DFT results

orthorhombic CsSO3F (space group Ima2); an optimally tuned hybrid with spin-orbit coupling; calculated band-gap energy 10.27 eV
monoclinic Sr3Ge2As4 (space group C2/c); HSE06; calculated direct band gap 1.47 eV
CrTaO4 (space group Cmmm); PBE; formation enthalpy -2.44 eV atom⁻¹
orthorhombic AlTi2B2 (space group Cmmm); r2SCAN; modulus of elasticity in shear 159 GPa; Young's modulus 368 GPa
tetragonal Mn2ZrP2 (space group I4/mmm); r2SCAN; net spin moment 0.00 μB/atom
monoclinic Cr2Y2C3 (space group C2/m); r2SCAN; atomic volume 13.5 Å^3/atom
monoclinic SnGaCsTe4 (space group C2/c); r²SCAN+rVV10; formation enthalpy -0.54 eV atom⁻¹
tetragonal Be3S2O8Cl2 (space group I-4); HSE06; calculated band-gap energy 8.24 eV
orthorhombic TcNbTi (space group Pnma); r2SCAN; ρ 8.22 g/cm^3; decomposition energy ΔE_d (compound minus competing phases) -4 meV per atom; cohesive energy 6.17 eV atom⁻¹; N(E_F) 0.85 per eV per atom
orthorhombic PdAg2O2 (space group Immm); r2SCAN; net spin moment 0.00 μB/atom
cubic AlCu2Mg (space group Fm-3m); PBE; modulus of elasticity in shear 45.4 GPa; Young's modulus 118 GPa
BaSr3Nb2Mo2O12 (space group P-4); r²SCAN+U; formation enthalpy -3.02 eV atom⁻¹
monoclinic LiSO3F (space group C2/m); HSE06; calculated direct band gap 8.18 eV
Ca2EuPt3P3 (space group P-62m); r²SCAN+rVV10; atomic volume 19.9 Å^3/atom
monoclinic TaInCa2O6 (space group P21/c); HSE06; calculated band-gap energy 5.69 eV
triclinic FePbSbBr7 (space group P-1); r²SCAN+rVV10 (remark: the magnetic order is undecided); maximum local moment m_max 3.58 Bohr magnetons; magnetisation μ_0M 0.15 T; FM stabilisation energy against the most favourable competing order 0.0 meV per magnetic atom